Calculated properties

1. Cu₂ScAlO₄ (space group R-3m), periodic 1/1 multilayer: GGA-PBEsol E_f -2.23 eV/atom
2. Pt3Au (space group Pm-3m): TM (remark: doubtful: it includes the strain energy of another functional's geometry) E_f 0.06 eV/atom
3. Y₂CrFeIn (space group Pmmm), periodic 1/1 multilayer: OFR2 (remark: doubtful: it includes the strain energy of another functional's geometry) E_f -0.06 eV/atom
4. Pd₅Pt₅Ru₂ (space group Pmmm), periodic 1/1 multilayer: GGA-PBEsol E_f 0.05 eV/atom
5. Sn₃Ge₃S₂Se₂Te₂ (space group Pmm2), periodic 1/1 multilayer: r²SCAN E_f -0.19 eV/atom
6. YGe2 (space group I41/amd): PET-OMat-S (machine-learned potential) E_f -0.53 eV/atom
7. CuRuAl₂ (space group P4/mmm), periodic 4/4 multilayer: HSE (remark: doubtful: it includes the strain energy of another functional's geometry) E_f -0.56 eV/atom
8. MnFeCo₆Ga₄ (space group Cmmm), periodic 1/1 multilayer: GGA-PBEsol E_f -0.23 eV/atom
9. WFe₃ (space group Cmcm): r²SCAN E_f 0.15 eV/atom
10. PtAg₅ (space group P4/mmm): PET-MAD-S 1.6 (machine-learned potential) E_f 0.00 eV/atom
11. Sc₃InSe₆ (space group R3): AM05 (remark: doubtful: it includes the strain energy of another functional's geometry) E_f -1.40 eV/atom
12. Cs2BaSrSb2 (space group Pmma), 2 + 2 superlattice: HSE E_f -0.90 eV/atom
13. CuAgP₂N₄ (space group I-4), periodic 1/1 multilayer: RPA@r²SCAN E_f -0.09 eV/atom
14. germanium diselenide (GeSe₂) (space group P2₁/c): r²SCAN-L (remark: doubtful: it includes the strain energy of another functional's geometry) E_f -0.27 eV/atom; vs experiment: GeSe2 (phase not stated): formation enthalpy = -93.2 kJ/mol (single crystal, 298.15 K, mean of two discrepant calorimetric methods, uncertainty 12 kJ/mol, fluorine combustion)
15. Ir4In3Pb3 (space group P2/c), 2 + 2 superlattice: GGA-PBEsol E_f 0.11 eV/atom
16. HfZrNi₂Au₂Al₂ (space group P3m1), periodic 3/3 multilayer: GGA-PBEsol E_f -0.63 eV/atom